Computed values

According to r2SCAN-D4/SMD//B3LYP-D4, the aqueous cleavage of the Y-O bond of Y(OH)2(H2O)-OY(OH)2(H2O) (a cluster model of Y2O3) by H3PO4 (3 further explicit waters, etchant at 1 mol/L, a path on which the metal first binds the new group) (remark: this method missed its lab check; the metal has fewer neighbors than in many solids, so may react far more easily than its film; the metal may hold too few waters; ωB97M-V's barriers on metals are below measured ones; forms with a further bridge, which can be much lower, were left out) has a Gibbs free energy barrier at 25 °C (largest rise from the reactants or any preceding minimum) of 46.0 kJ/mol and a log₁₀(k_TST/s⁻¹) per bond (25 °C, [etchant] = 1 M) of 4.7.
According to PBE0-D3(BJ)/SMD//B3LYP-D4, the NH3-promoted aqueous-phase hydrolysis of the Si-O linkage in the Si(OSiH3)F2-OSiH3 cluster representing SiO2 (3 further explicit waters, etchant at 1 mol/L, associative path) (remark: this method missed its lab check) has a Gibbs free energy barrier at 25 °C (largest rise from the reactants or any preceding minimum) of 54.5 kJ/mol and a log₁₀(k_TST/s⁻¹) per bond (25 °C, [etchant] = 1 M) of 3.2.
According to PBE0-D3(BJ)/SMD//B3LYP-D4, the cleavage by aqueous HF of the P–O bond in the PSG cluster model PO(OH)2-OSi(OH)3 (3 further explicit waters, etchant at 1 mol/L, an alternative to the lowest path found, associative path) (remark: this method missed its lab check) has a Gibbs free energy barrier at 25 °C (largest rise from the reactants or any preceding minimum) of 118.2 kJ/mol.
According to r2SCAN-D4/SMD//B3LYP-D4, H2O2-mediated oxidation of the Si–Si bond of SiH(GeH3)2-SiH3 (a molecular model of SiGe) in water (3 further explicit waters, etchant at 1 mol/L, an alternative to the lowest path found, multistep oxidation) (remark: this method missed its lab check) has a Gibbs free energy barrier at 25 °C (largest rise from the reactants or any preceding minimum) of 89.2 kJ/mol.
According to r2SCAN-D4/SMD//B3LYP-D4, the aqueous wet-etch step in which two HF together break the Si-O bond of the SiO2 model Si(OH)2F-OSiH3 (3 further explicit waters, etchant at 1 mol/L, its parts already together, an alternative to the lowest path found, associative path) (remark: this method missed its lab check) has a Gibbs free energy barrier at 25 °C (largest rise from the reactants or any preceding minimum) of 43.3 kJ/mol.
At the ωB97M-V/SMD//B3LYP-D4 level, HF2⁻-mediated Ge–O cleavage of Ge(OH)3-OSiH3, a cluster model of oxidized SiGe, in aqueous solution (3 further explicit waters, etchant at 1 mol/L, associative path) (remark: this method missed its lab check) shows a Gibbs free energy barrier at 25 °C (largest rise from the reactants or any preceding minimum) of 33.1 kJ/mol, a log₁₀(k_TST/s⁻¹) per bond (25 °C, [etchant] = 1 M) of 7.0 and a log_10 of the second-order transition-state theory rate constant per bond in M⁻¹ s⁻¹ (25 °C, dilute limit) of 7.0.
According to LC-ωPBE-D3(BJ)/SMD//B3LYP-D4, low-k OSG Si-C scission by F⁻(aq) with NH4⁺(aq) (cluster model Si(OSiH3)3-CH3) (3 further explicit waters, etchant at 1 mol/L, its parts already together, direct path with no adduct) (remark: this method missed its lab check) has a Gibbs free energy barrier at 25 °C (largest rise from the reactants or any preceding minimum) of 187.5 kJ/mol and a log10 of the pseudo-first-order Eyring rate constant per bond in s⁻¹ at 25 °C and 1 mol/L preassociated etchant of -20.1.
At the PBE0-D3(BJ)/SMD//B3LYP-D4 level, the aqueous cleavage of the Si-N bond of SiH2(NH2)-NHSiH3 (a cluster model of hydrogen-rich nitride or polysilazane) by OH⁻ (3 further explicit waters, etchant at 1 mol/L, associative path) (remark: this method missed its lab check; ωB97M-V's Si-N barriers are far below those from measured etch rates) shows a Gibbs free energy barrier at 25 °C (largest rise from the reactants or any preceding minimum) of 50.1 kJ/mol and a log₁₀(k_TST/s⁻¹) per bond (25 °C, [etchant] = 1 M) of 4.0.
At the r2SCAN-D4/SMD//B3LYP-D4 level, rupture of the silicon–carbon bond of the low-k organosilicate model compound Si(OH)3-CH3 by the combined action of HF and H3O⁺ in an aqueous medium (3 further explicit waters, etchant at 1 mol/L, its parts already together, an alternative to the lowest path found, dissociative path) (remark: this method missed its lab check) shows a Gibbs free energy barrier at 25 °C (largest rise from the reactants or any preceding minimum) of 156.1 kJ/mol.
At the ωB97M-V/C-PCM//B3LYP-D4 level, aqueous-phase Si–Cl scission of SiCl2(OH)-Cl by HF (3 further explicit waters, etchant at 1 mol/L, associative path) (remark: this method missed its lab check) shows a Gibbs free energy barrier at 25 °C (largest rise from the reactants or any preceding minimum) of 49.7 kJ/mol and a log₁₀(k_TST/s⁻¹) per bond (25 °C, [etchant] = 1 M) of 4.1.
At the ωB97M-V/SMD//B3LYP-D4 level, the Si-N bond-breaking reaction in wet etching of silicon nitride by aqueous F⁻ (cluster model Si(NH2)F2-NH2) (3 further explicit waters, etchant at 1 mol/L, an alternative to the lowest path found, associative path) (remark: this method missed its lab check; ωB97M-V's Si-N barriers are far below those from measured etch rates) shows a Gibbs free energy barrier at 25 °C (largest rise from the reactants or any preceding minimum) of 53.1 kJ/mol.
According to ωB97M-V/C-PCM//B3LYP-D4, the hydrolytic cleavage of the Si–H bond in Si(SiH3)3-H (a cluster representing silicon) in liquid water (3 further explicit waters, in pure water, an alternative to the lowest path found, direct path with no adduct) (remark: this method missed its lab check) has a Gibbs free energy barrier at 25 °C (largest rise from the reactants or any preceding minimum) of 159.0 kJ/mol.
According to PBE0-D3(BJ)/SMD//B3LYP-D4, H3PO4-assisted hydrolysis of the Si–O bond in the silicon oxynitride cluster model Si(NHSiH3)2(OH)-OSiH3 in aqueous solution (3 further explicit waters, etchant at 1 mol/L, associative path) (remark: this method missed its lab check) has a Gibbs free energy barrier at 25 °C (largest rise from the reactants or any preceding minimum) of 67.0 kJ/mol and a log₁₀(k_TST/s⁻¹) per bond (25 °C, [etchant] = 1 M) of 1.1.
According to ωB97M-V/C-PCM//B3LYP-D4, the aqueous cleavage of the Si-H bond of Si(OSiH3)3-H (a cluster model of silicon's native oxide) by HF with H3O⁺ (3 further explicit waters, etchant at 1 mol/L, its parts already together, associative path) (remark: this method missed its lab check) has a Gibbs free energy barrier at 25 °C (largest rise from the reactants or any preceding minimum) of 107.6 kJ/mol and a log10 of the pseudo-first-order Eyring rate constant per bond in s⁻¹ at 25 °C and 1 mol/L preassociated etchant of -6.1.
According to ωB97M-V/C-PCM//B3LYP-D4, the aqueous reaction of water with Si(OH)3-NH2 (a model cluster for silicon nitride) that breaks the Si–N bond with the help of H2PO4⁻ (3 further explicit waters, etchant at 1 mol/L, associative path) (remark: this method missed its lab check; ωB97M-V's Si-N barriers are far below those from measured etch rates) has a Gibbs free energy barrier at 25 °C (largest rise from the reactants or any preceding minimum) of 28.4 kJ/mol and a log₁₀(k_TST/s⁻¹) per bond (25 °C, [etchant] = 1 M) of 7.8.
According to LC-ωPBE-D3(BJ)/SMD//B3LYP-D4, the aqueous cleavage of the Si-O bond of Si(OH)3-OAs(OH)2 (a cluster model of arsenic-doped oxide) by H3PO4 (3 further explicit waters, etchant at 1 mol/L, an alternative to the lowest path found, associative path) (remark: this method missed its lab check) has a Gibbs free energy barrier at 25 °C (largest rise from the reactants or any preceding minimum) of 69.7 kJ/mol.
According to r2SCAN-D4/SMD//B3LYP-D4, Si–Cl cleavage through HF-assisted water attack on SiCl2(OH)-Cl in aqueous solution (3 further explicit waters, etchant at 1 mol/L, an alternative to the lowest path found, associative path) (remark: this method missed its lab check) has a Gibbs free energy barrier at 25 °C (largest rise from the reactants or any preceding minimum) of 61.6 kJ/mol.
According to ωB97M-V/SMD//B3LYP-D4, the attack of H2SO4(aq) that breaks the Si–N bond of Si(OH)3-N(SiH3)2 (a cluster representing silicon nitride) (3 further explicit waters, etchant at 1 mol/L, its parts already together, associative path) (remark: this method missed its lab check; ωB97M-V's Si-N barriers are far below those from measured etch rates) has a Gibbs free energy barrier at 25 °C (largest rise from the reactants or any preceding minimum) of 41.8 kJ/mol and a log10 of the pseudo-first-order Eyring rate constant per bond in s⁻¹ at 25 °C and 1 mol/L preassociated etchant of 5.5.
At the ωB97M-V/SMD//B3LYP-D4 level, the breaking of the Si–N bond by aqueous HF plus H3O⁺ in a Si(NHSiH3)(OSiH3)(OH)-NHSiH3 cluster representing silicon oxynitride (3 further explicit waters, etchant at 1 mol/L, its parts already together, associative path) (remark: this method missed its lab check; ωB97M-V's Si-N barriers are far below those from measured etch rates) shows a Gibbs free energy barrier at 25 °C (largest rise from the reactants or any preceding minimum) of 26.6 kJ/mol and a log10 of the pseudo-first-order Eyring rate constant per bond in s⁻¹ at 25 °C and 1 mol/L preassociated etchant of 8.1.
At the ωB97M-V/SMD//B3LYP-D4 level, the aqueous cleavage of the Ge-Si bond of Ge(OSiH3)3-SiH3 (a cluster model of SiGe under its native oxide) by HF (3 further explicit waters, etchant at 1 mol/L, direct path with no adduct) (remark: this method missed its lab check; ωB97M-V's barriers for Ge and SiGe are far above those from measured etch rates) shows a Gibbs free energy barrier at 25 °C (largest rise from the reactants or any preceding minimum) of 196.2 kJ/mol, a log₁₀(k_TST/s⁻¹) per bond (25 °C, [etchant] = 1 M) of -21.6 and a log_10 of the second-order transition-state theory rate constant per bond in M⁻¹ s⁻¹ (25 °C, dilute limit) of -21.6.
At the r2SCAN-D4/SMD//B3LYP-D4 level, the aqueous cleavage of the Zr-O bond of Zr(OH)3-OSi(OH)3 (a cluster model of a silicate of Zr) by H3PO4 (3 further explicit waters, etchant at 1 mol/L, a path on which the metal first binds the new group) (remark: this method missed its lab check; the metal has fewer neighbors than in many solids, so may react far more easily than its film; the metal may hold too few waters; ωB97M-V's barriers on metals are below measured ones; forms with a further bridge, which can be much lower, were left out) shows a Gibbs free energy barrier at 25 °C (largest rise from the reactants or any preceding minimum) of 47.6 kJ/mol and a log₁₀(k_TST/s⁻¹) per bond (25 °C, [etchant] = 1 M) of 4.4.
At the DLPNO-CCSD(T)/CBS//B3LYP-D4 plus ωB97M-V/SMD solvation level, the aqueous cleavage of the Si-H bond of Si(OSiH3)(SiH3)2-H (a cluster model of silicon's native oxide) by water (3 further explicit waters, in pure water, associative path) (remark: this method missed its lab check) shows a Gibbs free energy barrier at 25 °C (largest rise from the reactants or any preceding minimum) of 110.9 kJ/mol and a decadic logarithm of the Eyring–Polanyi rate per bond in s⁻¹ at 25 °C in neat water of -6.6.
At the LC-ωPBE-D3(BJ)/SMD//B3LYP-D4 level, Zn–O scission by HF2⁻(aq) in a cluster model of In, Ga, Zn or Sn oxide such as IGZO or ITO (Zn(OH)(H2O)2–OIn(OH)2(H2O)) (3 further explicit waters, etchant at 1 mol/L, a path on which the metal first binds the new group) (remark: this method missed its lab check; the metal has fewer neighbors than in many solids, so may react far more easily than its film; the metal may hold too few waters; ωB97M-V's barriers on metals are below measured ones; forms with a further bridge, which can be much lower, were left out) shows a Gibbs free energy barrier at 25 °C (largest rise from the reactants or any preceding minimum) of 39.0 kJ/mol and a log₁₀(k_TST/s⁻¹) per bond (25 °C, [etchant] = 1 M) of 6.0.
According to r2SCAN-D4/SMD//B3LYP-D4, the aqueous-phase reaction of HF, aided by H3O⁺, with the silicon nitride model compound Si(NH2)2F-NH2 to break the Si–N bond (3 further explicit waters, etchant at 1 mol/L, its parts already together, associative path) (remark: this method missed its lab check; a lower path may exist; ωB97M-V's Si-N barriers are far below those from measured etch rates) has a Gibbs free energy barrier at 25 °C (largest rise from the reactants or any preceding minimum) of 52.6 kJ/mol and a log10 of the pseudo-first-order Eyring rate constant per bond in s⁻¹ at 25 °C and 1 mol/L preassociated etchant of 3.6.
At the LC-ωPBE-D3(BJ)/SMD//B3LYP-D4 level, the cleavage of the Ge-Cl bond in Ge(OH)3-Cl by aqueous F⁻ (3 further explicit waters, etchant at 1 mol/L, associative path) (remark: this method missed its lab check) shows a Gibbs free energy barrier at 25 °C (largest rise from the reactants or any preceding minimum) of 30.6 kJ/mol and a log₁₀(k_TST/s⁻¹) per bond (25 °C, [etchant] = 1 M) of 7.4.
According to ωB97M-V/SMD//B3LYP-D4, the aqueous cleavage of the Si-N bond of Si(OSiH3)3-NHSiH3 (a cluster model of silicon oxynitride) by OH⁻ (3 further explicit waters, etchant at 1 mol/L, associative path) (remark: this method missed its lab check; ωB97M-V's Si-N barriers are far below those from measured etch rates) has a Gibbs free energy barrier at 25 °C (largest rise from the reactants or any preceding minimum) of 39.9 kJ/mol, a log₁₀(k_TST/s⁻¹) per bond (25 °C, [etchant] = 1 M) of 5.8 and a log_10 of the second-order transition-state theory rate constant per bond in M⁻¹ s⁻¹ (25 °C, dilute limit) of 5.8.
At the PBE0-D3(BJ)/SMD//B3LYP-D4 level, the aqueous cleavage of the Si-O bond of Si(OH)2(O⁻)-OSiH3 (a cluster model of SiO2 in an alkali) by HF (3 further explicit waters, etchant at 1 mol/L, associative path) (remark: this method missed its lab check) shows a Gibbs free energy barrier at 25 °C (largest rise from the reactants or any preceding minimum) of 49.3 kJ/mol and a log₁₀(k_TST/s⁻¹) per bond (25 °C, [etchant] = 1 M) of 4.2.
According to DLPNO-CCSD(T)/CBS//B3LYP-D4 plus ωB97M-V/SMD solvation, Si–Si bond breaking by HF attack on SiH(OH)2-SiH3 in water (cluster model for Si) (3 further explicit waters, etchant at 1 mol/L, an alternative to the lowest path found, associative path) (remark: this method missed its lab check) has a Gibbs free energy barrier at 25 °C (largest rise from the reactants or any preceding minimum) of 89.8 kJ/mol.
At the ωB97M-V/SMD//B3LYP-D4 level, the aqueous cleavage of the Si-O bond of Si(OSiH3)2(OH)-OSiH3 (a cluster model of SiO2) by water (helped by NH4⁺) (3 further explicit waters, etchant at 1 mol/L, an alternative to the lowest path found, associative path) (remark: this method missed its lab check) shows a Gibbs free energy barrier at 25 °C (largest rise from the reactants or any preceding minimum) of 99.1 kJ/mol.
According to ωB97M-V/SMD//B3LYP-D4, aqueous hydrolysis of the silicon–nitrogen bond by H2O in silicon nitride modeled as the Si(OH)3-NHSi(OH)3 cluster (3 further explicit waters, in pure water, associative path) (remark: this method missed its lab check; ωB97M-V's Si-N barriers are far below those from measured etch rates) has a Gibbs free energy barrier at 25 °C (largest rise from the reactants or any preceding minimum) of 74.2 kJ/mol and a decadic logarithm of the Eyring–Polanyi rate per bond in s⁻¹ at 25 °C in neat water of -0.2.
According to PBE0-D3(BJ)/SMD//B3LYP-D4, Si–Si bond breaking by HF attack on Si(SiH3)2(OH)-SiH3 in water (cluster model for Si) (3 further explicit waters, etchant at 1 mol/L, associative path) (remark: this method missed its lab check) has a Gibbs free energy barrier at 25 °C (largest rise from the reactants or any preceding minimum) of 97.1 kJ/mol and a log₁₀(k_TST/s⁻¹) per bond (25 °C, [etchant] = 1 M) of -4.2.
According to DLPNO-CCSD(T)/CBS//B3LYP-D4 plus ωB97M-V/SMD solvation, the aqueous cleavage of the Si-H bond of SiH2(GeH3)-H (a cluster model of SiGe) by F⁻ (3 further explicit waters, etchant at 1 mol/L, associative path) (remark: this method missed its lab check) has a Gibbs free energy barrier at 25 °C (largest rise from the reactants or any preceding minimum) of 124.5 kJ/mol and a log₁₀(k_TST/s⁻¹) per bond (25 °C, [etchant] = 1 M) of -9.0.